crystal  space group  method  mean distance from In to its 6 nearest neighbours [Å]  mean distance from Al to its 6 nearest neighbours [Å]
Zn2AlIn2MnS8  C2/m  DFT-r2SCAN  2.589  2.448